Computed values

reaction ZnCl₂(OH₂)(g) → ZnCl(OH₂)(g) + Cl(g)
functional: ωB97M-V//ωB97X-D3(BJ)
remark: not checked against measurements
bond dissociation energy (BDE) at 0 K: 4.58 eV

palladium monosilicide (PdSi) in Pnma, orthorhombic, Pd_Si-V_Si pair
functional: PBEsol + transition-state theory with r²SCAN vibrations
remark: the same calculation in r2SCAN missed its lab check on diffusion in compounds
log10(D_defect,b / cm² s⁻¹) at 300 °C: -7.9

amorphous InGaZnO₄ surface at a coverage of 6.9 OH per nm², O atom (bonded to H and C, and to Ga of the surface; donating an H bond to O) of intact adsorbed EtOH, coverage 0.86 per nm²
functional: PBEsol ΔSCF on r²SCAN+rVV10 geometries
remark: not checked against measurements; one small patch, and a learned potential made the glass; the surface is metastable, as it has a lower form
core-level O 1s binding-energy shift (relative to O bonded to H and C in gaseous EtOH): -1.37 eV

amorphous In-Ga-Zn oxide (In:Ga:Zn = 1:2:1), O atom (bonded to 1 In, 2 Ga and 1 Zn; 2.86 Å from the defect) at interstitial H (charge -1; as a hydroxyl; nearest metals Ga at 2.5 Å, Ga at 2.6 Å, Zn at 2.6 Å, In at 2.8 Å and Ga at 2.8 Å)
functional: r²SCAN
remark: not checked against measurements; a learned potential made the glass; it may ionize in a larger cell; metals trap two of the electrons, and in HSE06 such forms are almost never as stable as charge +1; without the cell's charged background, about 0.2 eV higher per unit of positive charge; with the core hole its sign may differ
initial-state O 1s core-level shift (CLS) from the mean O binding energy in the defect-free film: 0.35 eV
initial-state chemical shift of the O 1s XPS binding energy from the same atom's defect-free value: 0.01 eV

a-SiO₂ with a surface OH coverage of 4.1 per nm², reaction C3H9Si* + H2 → C3H10Si + H* at a full inhibitor layer of (diethylamino)trimethylsilane (bound by SiMe3(NEt2) + H* → SiC3H9* + C4H11N; 2.8 per nm²), 1.45 nm² cell
functional: ωB97M-V//r²SCAN+rVV10
remark: r2SCAN+rVV10 missed its lab check on layers' densities and losses; one patch of a glass that a learned potential made; the slab has a lower form
transition-state energy relative to the adsorbed state: 2.62 eV
apparent activation energy relative to the separated reactants: 2.59 eV
reaction energy before product desorption, relative to the separated reactants: 0.84 eV
reaction energy including product desorption, relative to the separated reactants: 1.29 eV
energy of desorption of the volatile product: 0.46 eV

wurtzite-structure GaN with 6.25% of its cation sites occupied by B, stress-free, one quasi-random Ga45B3N48 cell
functional: r²SCAN+rVV10
remark: this method missed its lab check
ion-clamped dielectric constant perpendicular to c: 5.38
electronic dielectric constant along [0001]: 5.55

orthorhombic Hf₀.₅Zr₀.₅O₂(100) slab supported on non-crystalline SiO₂, Si atom (bonded to 4 O at 1.56 to 1.82 Å; 2.8 Å from the defect's centre; 4.6 Å into the amorphous SiO2 from the interface) at an O vacancy (charge +2; 3.3 Å into the amorphous SiO2 from the interface) in a stack
functional: PBEsol ΔSCF on HSE06 geometries
remark: atoms' shifts narrowly missed their lab check; one small model of the interface; the alloy is an ordered stand-in; the frozen core made Si's shifts 12% too large in test molecules
Si 2p core-level shift relative to the same atom in the defect-free structure: 2.00 eV
Si 2p chemical shift due to initial-state effects, relative to the same atom in the defect-free system: 2.08 eV
final-state component of the Si 2p CLS vs. the same atom in the defect-free cell: -0.08 eV

amorphous InGaZnO_x (In/Ga/Zn molar ratio 2/1/2), In atom (neighbours O at 2.14, 2.15, 2.17, 2.24 and 2.27 Å; nearest metal Zn at 3.13 Å; 4.27 Å from the defect) at interstitial H (charge 0; as H on metal; nearest metals Zn at 1.7 Å, Ga at 3.0 Å, Zn at 3.4 Å, In at 3.4 Å and In at 3.5 Å)
functional: r²SCAN
remark: a learned potential made the glass; the structure isn't a minimum in HSE06; this form is never the stable one in HSE06
spin-up minus spin-down s-electron count in the atomic PAW sphere: -0.001 electrons
p-projected spin density integrated over the atomic PAW sphere: 0.000 electrons
net spin of d character in the atom's projector augmented-wave sphere: 0.001 electrons

amorphous Si3N4 with 4.3 NH2 and 4.3 NH per nm², reaction C5HF6O2* + H2 → Hhfac + H* at a full inhibitor layer of hexafluoroacetylacetone (enol) (bound by Hhfac + NH2* → C5HO2F6* + NH3; 1.7 per nm²), 1.16 nm² cell
functional: r²SCAN+rVV10
remark: one patch of a glass that a learned potential made; the slab has a lower form
q_B(reacting Si, TS) from Bader charge analysis: 3.15 e

Mo-O bond breaking by NH₃(aq) in MoO₃ modeled as a MoO₂(OH)-OMoO₂OH cluster, 3 further explicit waters, etchant at 1 mol/L, a path on which the metal first binds the new group
functional: PBE0-D3(BJ)/SMD//B3LYP-D4
remark: this method missed its lab check; includes the metal's uptake of water; the metal may hold too few waters; forms with a further bridge, which can be much lower, were left out
Gibbs free energy of association of the separated reactants into the reactant complex at 25 °C: -69.2 kJ/mol
G(TS1) − G(separated reactants) for Mo–N bond formation with H transfer at 25 °C: 6.7 kJ/mol
G_rel of the intermediate after coordination of a new non-water ligand to the metal and before bond cleavage (25 °C, reference: separated reactants): -27.5 kJ/mol
ΔG of the product complex vs. separated reactants (25 °C): -1.2 kJ/mol

Ru in P63/mmc, free-standing 0.7 nm thick (10-10) film, 6 atomic layers, both faces Ru-terminated and cut 0.78 Å above the next layer, with 8.7 H atoms/nm² adsorbed in an ordered layer on the top face, 300 K, current along [0001]
functional: RPBE on rescaled r²SCAN geometries
remark: not checked against measurements; functionals differ widely on its moments
Sharvin conductance per unit width with E_F shifted by -0.2 eV: 10.4 G₀/nm
Sharvin conductance per unit width with E_F shifted by -0.1 eV: 10.1 G₀/nm
Sharvin conductance per unit width with E_F shifted by +0.1 eV: 9.50 G₀/nm
Sharvin conductance per unit width with E_F shifted by +0.2 eV: 10.8 G₀/nm

symmetric Σ13 (510) [001] tilt boundary in face-centered cubic silver
functional: RPBE
remark: not checked against measurements
ideal work of separation: 0.90 J m-2